- tetragonal CdSnZnO3 (P4mm): rev-vdW-DF2 V/N 15.6 A^3/atom
- rhombohedral Zn2SSe (R3m): r²SCAN (remark: doubtful: it includes the strain energy of another functional's geometry) heat of formation -0.91 eV per atom